Calculated properties

Calculations on cobalt iron ruthenium sulfide (Co2FeRuS5) in C2/m, no. 12 with r2SCAN+rVV10 yield a crystallographic density Dx of 5.34 g/cm^3, a formation energy ΔEcp relative to the most competing phases of 145 meV atom⁻¹ and an atomisation energy per atom of 4.56 eV/atom.

With r2SCAN+rVV10, we obtain for lead gold indium oxide (PbAuInO5) in P4212, no. 90 a crystallographic density Dx of 10.31 g/cm^3, a formation energy ΔEcp relative to the most competing phases of 54 meV atom⁻¹, an atomisation energy per atom of 3.99 eV/atom and a Fermi-level density of states of 0.08 per eV per atom.

Calculations on scandium manganese phosphide (ScMn3P3) in Cm, no. 8 with r2SCAN+rVV10 yield a crystallographic density Dx of 4.66 g/cm^3, a formation energy ΔEcp relative to the most competing phases of 87 meV atom⁻¹, an atomisation energy per atom of 4.43 eV/atom and a Fermi-level density of states of 0.47 per eV per atom.

With r2SCAN+U, we obtain for niobium tungsten oxide (NbW3O8) in Fmmm, no. 69 a maximum atomic magnetic moment μ_max of 1.32 μB, a magnetisation μ0M of 0.00 T and an energy advantage of parallel spin alignment over the best alternative arrangement of -18 meV per magnetic atom.

With r2SCAN+U, we obtain for lanthanum nickel indium oxide (La2NiInO6) in P21/m, no. 11 a crystallographic density Dx of 7.09 g/cm^3 and a formation energy ΔEcp relative to the most competing phases of 64 meV atom⁻¹.

With r2SCAN+rVV10, we obtain for the (001) surface plane of SnGeSe3 in C2/m, no. 12 a specific surface energy of 0.14 J/m2.

With DFT (r2SCAN), we obtain for scandium gallium aluminum oxide (ScGaAl2O6) in R3, no. 146 an E_f of -3.09 eV/atom.

With DFT (r2SCAN), we obtain for Mg3SbN in P-3m1, no. 164 an E_f of -0.72 eV/atom.

With DFT (r2SCAN), we obtain for magnesium vanadium oxide (Mg8VO9) in P-31m, no. 162 a maximum atomic magnetic moment μ_max of 2.13 μB, a magnetisation μ0M of 0.00 T and an energy advantage of parallel spin alignment over the best alternative arrangement of -274 meV per magnetic atom.

With DFT (r2SCAN), we obtain for RaBaCaIrO6 in F-43m, no. 216 a mass loss as O2 in the first decomposition step of 1.9 %.

Calculations on FeScGeSe5 in Cm, no. 8 with r2SCAN+rVV10 yield a calculated band gap of 0.38 eV.

Calculations on intermetallic MgFe3Al2 in P-3m1, no. 164 (nonmagnetic calculation) with DFT (r2SCAN) yield a crystallographic density Dx of 5.53 g/cm^3, an atomisation energy per atom of 3.41 eV/atom and a Fermi-level density of states of 2.029 per eV per atom.

Calculations on palladium hafnium oxide (Pd2HfO5) in P2/m, no. 10 with DFT (r2SCAN) yield a calculated band gap of 0.39 eV.

Calculations on sodium aluminum telluride (NaAlTe2) in C2, no. 5 with DFT (r2SCAN) yield a crystallographic density Dx of 3.34 g/cm^3, a formation energy ΔEcp relative to the most competing phases of 51 meV atom⁻¹ and an atomisation energy per atom of 3.09 eV/atom.

Calculations on lithium calcium phosphide (LiCaP) in P63mc, no. 186 with DFT (r2SCAN) yield a magnetic moment per atom of 0.00 Bohr magnetons per atom.

With DFT (r2SCAN), we obtain for CoMnFeCrN4 in P3m1, no. 156 (remark: the magnetic order is undecided) a maximum atomic magnetic moment μ_max of 2.64 μB, a magnetisation μ0M of 0.00 T, a magnitude of the spin polarisation P at the Fermi energy of 0.00 % and an energy advantage of parallel spin alignment over the best alternative arrangement of -2 meV per magnetic atom.

Calculations on Na4WO5 in P-1 with DFT (r2SCAN) yield an E_f of -2.17 eV/atom.

With DFT (r2SCAN), we obtain for the (100) surface plane of ordered Cs0.25K0.5Li0.25Ge0.5Si0.5 in Cmcm, no. 63 a specific surface energy of 0.23 J/m2.

Calculations on BaFeSi4O10 in P4/ncc with r2SCAN+U (remark: the magnetic order is undecided) yield a magnetic moment per atom of 0.25 Bohr magnetons per atom.

With DFT (r2SCAN), we obtain for scandium magnesium silicide (Sc4MgSi2) in P4/nmm, no. 129 a crystallographic density Dx of 2.97 g/cm^3, a formation energy ΔEcp relative to the most competing phases of 179 meV atom⁻¹, an atomisation energy per atom of 4.33 eV/atom and a Fermi-level density of states of 0.57 per eV per atom.

With DFT (r2SCAN), we obtain for lanthanum aluminum chromium nitride (La2AlCr2N5) in P21/c, no. 14 a crystallographic density Dx of 5.87 g/cm^3, a formation energy ΔEcp relative to the most competing phases of 97 meV atom⁻¹, an atomisation energy per atom of 5.43 eV/atom and a Fermi-level density of states of 0.13 per eV per atom.

With hybrid DFT (HSE06), we obtain for K2AgMg4Ga4NOF24 in Pm, no. 6 a calculated band gap of 2.77 eV.

Calculations on chromium boride (Cr8B) in Pmmn, no. 59 with DFT (r2SCAN) yield a volume of 11.8 Å^3/atom.

With r2SCAN+U, we obtain for ZnCo3Fe7GeO16 in Cm, no. 8 a bulk elastic modulus of 178 GPa.